crystal  case  functional  remark  impurity potential seen by holes 0.29 eV from E$_{V}$ at a crystal momentum transfer of 0.78 Å⁻¹ (rms matrix element × V$_{cell}$) [eV Å³]
crystalline GaAs (F-43m) containing 6.25 Sn_As impurities per hundred As sites (1.4×10²¹ cm⁻³)  periodic array of neutral dopants, at the undoped r2SCAN lattice, no spin-orbit coupling  LAK on r2SCAN geometries  not checked against measurements  190